{"compound": "Cr8GaGe3C4", "space_group": "Pmm2", "method": "PBEsol+DMFT at 600 K with a fixed double counting, paramagnetic", "calculated paramagnetic-phase band gap from dynamical mean-field theory [eV]": 0.0, "m*/m_band (DMFT)": 1.70, "DMFT-calculated electronic heat capacity coefficient per f.u. [mJ/(mol K²)]": 62.6, "highest DMFT-calculated instantaneous local moment along the quantization axis [μB]": 2.10, "largest PM-state long-lived site magnetic moment along one axis calculated with DMFT [μB]": 0.70}